FeP4 (space group P21/c) | r²SCAN (remark: without LO-TO splitting) | highest zone-center phonon: 529 cm-1
LuPd2Au (space group I4/mmm) | r²SCAN | resistivity at 300 K: 7 μΩ cm
infinite-layer SrCuO2 (space group P4/mmm) | r²SCAN | volume: 13 Å³/atom
Ca2Zr2S5 (space group P-3m1) | r²SCAN, for the best-conducting or the mean polarisation | energy of the lowest plasmon for the best-conducting or the mean polarisation: 11.92 eV
HfSb2S5 (space group C2/m) | r²SCAN+rVV10 | density-of-states mass of the electrons: 2.68 mₑ | electron mass in the lightest direction: 0.38 mₑ | electron mass in the heaviest direction: 4.36 mₑ | electrons' distance to the next band at their edge: 0.20 eV | density-of-states mass of the holes: 1.54 mₑ | hole mass in the lightest direction: 0.76 mₑ
PtHf2N2Br4 (space group C2/m) | r²SCAN+rVV10 | density: 7.19 g/cm³ | energy above competing phases: 93 meV/atom | cohesive energy: 5.25 eV/atom
BaSrTiGeO6 (space group Pmmm) | r²SCAN+rVV10 | formation energy: -3.0 eV/atom
wurtz-stannite AgCd2GaSe4 | r²SCAN+rVV10 | electron effective mass: 0.11 m_e